Simulation summary

At the r2SCANh level, RbCd4P2As in R-3m, no. 166 (+1% (0001) biaxial strain) shows a calculated band-gap energy of 0.66 eV.
According to DFT-HSE06, BaCe2Se3 in P-3m1, no. 164 has a calculated band-gap energy of 0.00 eV.
According to DSH, Hf3S4Se2 in P31m has a calculated band-gap energy of 1.83 eV.
At the DFT-HSE06 level, ferroelectric lithium metatantalate in R3c, no. 161 shows a calculated band-gap energy of 5.37 eV. Experimentally, it has a band gap of 4.7 eV.